First-principles data

We ran r²SCAN+rVV10 on N,N-dimethylaniline adsorbed on SiOCH model surface of methylated a-SiO2 (2.8 Si-CH3/nm², 1.4 OH/nm²) (A = 1.45 nm² per cell) (remark: one patch of a glass that a learned potential made; the slab may have a lower form) and found that its shortest distance from the molecule's N to the surface's H is 1.85 Å and its net Bader charge on the adsorbed molecule is 0.07 e.

We ran DD-PBE0 on HSE06 geometries on As(Si)–Pt(Si) in Si (net charge 0, electron spin 1/2, roughly Cs local symmetry) and found that its combined contribution of all arsenic atoms to the net spin magnetisation is 0.02 electrons, its combined contribution of all platinum atoms to the net spin magnetisation is 0.22 electrons and its combined contribution of all silicon atoms to the net spin magnetisation is 0.76 electrons.

When gaseous IrS2⁻ (anion of: iridium disulfide) is calculated with ωB97M-V//ωB97X-D3(BJ), the spin multiplicity of the ground state is 1.

When the band of the bend of NH bonded to two Si (the 2nd highest in wavenumber of 3 such; one mode per cell) at the reacting site after the step N-H* + SiMe2(NMe2)2 → N-SiMe2(NMe2)* + HNMe2 on β-Si3N4(0001) with 6.0 NH2/nm² and 6.0 NH/nm² (in-plane cell area of 1.5 nm²) is calculated with rev-vdW-DF2 (remark: not checked against measurements; the product may have lower forms), the IR intensity per cell with the field normal to the surface is 0.0 km/mol.

We ran PBEsol on r²SCAN geometries on an interstitial Co atom in amorphous hydrogenated silicon nitride, a-SiN:H, containing 20 at.% H (q = +3, midgap Fermi level, mean over the most stable site in each supercell) (remark: not checked against measurements; the glass is a bond-switching model; charge or spin leaves the guest in some cells; this method may prefer other sites) and found that its solution energy referenced to bulk Co is 5.97 eV and its solution energy referenced to the isolated Co atom is 0.15 eV.

When a Ta atom (bonded to 5 N) of intact adsorbed Ta(NMe2)5 on Ir(111), with a quarter layer of O in fcc hollows (2×2) (coverage 0.98 per nm²) is calculated with PBEsol ΔSCF on r²SCAN+rVV10 geometries (remark: its lab check passed, but had no case like this; its calibration, in a metal, may not carry over; at best metastable, as a reacted form is lower; less sure for a transition metal in a compound), the Ta 4f7/2 binding energy (referenced to the Fermi level, calibrated to one measured line) is 23.97 eV.

We ran rev-vdW-DF2//r²SCAN+rVV10 on the reaction NH2* + H* → NH* + H2(g) (elimination from an adsorbed fragment; the group's H leaves with the other site's H, and its N atom bonds to that site) at two bonded surface atoms (Ga-NH2 and N-H) on otherwise clean GaN(10-10) (1.32 nm² cell) (remark: not checked against measurements) and found that its reaction energy to the separated products is 3.61 eV.

When the reaction Al-N + H2O → Al-OH + H-N of one molecule with one Al-N bond in Al3O3N in non-crystalline form (one 1.87 Å bond chosen for a low-energy saddle point, first shell 3 O + 1 N around the attacked Al and 4 Al around the leaving N, whose remaining bonds make angles of 87°, 116° and 129° with that bond) is calculated with r²SCAN+rVV10 (remark: this method missed its lab check on reaction energies; a learned potential made the glass; other bonds change too; the search is unsure in glasses with a metal; the attacked bond doesn't fully break), the reaction energy ΔE referenced to the isolated molecule and the bare glass, negative if favorable is 0.18 eV.